{"compound": "Bi2O2Se", "space_group": "I4/mmm", "system": "Nb substituting for Bi, 1 in 10", "method": "SCAN0", "remark": "doubtful: the moment doesn't fit the electron count, so bands are partly filled on this k-mesh", "calculated widest gap near the Fermi level [eV]": 0.482, "calculated gap between filled and empty levels [eV]": 0.000, "net spin moment of the cell [μB]": 1.75, "largest spin moment on one atom [μB]": 1.335}
{"compound": "CuF6LiSr", "space_group": "#149", "system": "neutral fluorine vacancy defect (Vac_F), 27-atom supercell", "method": "HSE06", "calculated widest gap near the Fermi level [eV]": 2.779, "calculated gap between filled and empty levels [eV]": 2.779, "net spin moment of the cell [μB]": 5, "largest spin moment on one atom [μB]": 1.314}
{"compound": "Al2Ga2NP3", "space_group": "#160", "system": "neutral phosphorus antisite on the nitrogen site (P_N), 32-atom supercell", "method": "DSH", "calculated widest gap near the Fermi level [eV]": 0.572, "calculated gap between filled and empty levels [eV]": 0.572}
{"compound": "β-cristobalite SiO2", "space_group": "I-42d", "system": "Br substituting for O, 1 in 16", "method": "r2SCAN", "calculated widest gap near the Fermi level [eV]": 3.333, "calculated gap between filled and empty levels [eV]": 1.402, "experimental value": "undoped SiO2 (phase not stated): band gap 9.0 eV (indirect)"}